Compound; Space group; Case; Theory; Work function [eV]
copper(III) oxide (Cu₂O₃); Fdd2; (110)-oriented surface, 3.7 Å thin film; DFT-LDA; 6.78
(101̄1) AlB2-type magnesium diboride surface; -; 8.5 Å thin film; r²SCAN+rVV10; 3.54
Co-Pt-Cu compound Co₂Pt₃Cu; P4/mmm; (110)-oriented surface, 7.6 Å thin film; r2SCAN meta-GGA; 5.08
Y-Rh-Ga compound Y₂RhGa₃; P6₃/mmc; (101̄0)-oriented surface, 4.7 Å thin film; HSE06 hybrid DFT; 2.98
Be-Hf compound Be₂Hf; P6/mmm; (112̄0)-oriented surface, 7.5 Å thin film; HSE06 hybrid DFT; 4.45
Ti-Mo-Al compound Ti₂MoAl₃; -; film, in (100) orientation,, about 8 Å thick, orientation given in the ordered crystal's axes, with silicon in place of the outermost aluminum; HSE06 hybrid DFT; 3.68
(010) La₅NS₄ surface; R3̄m; 7.9 Å thin film; GGA-PBEsol; 2.18
Ta-Mo-Cr compound Ta₃Mo₄Cr; P4/mmm; (110)-oriented surface, 4.5 Å thin film; HSEsol; 4.67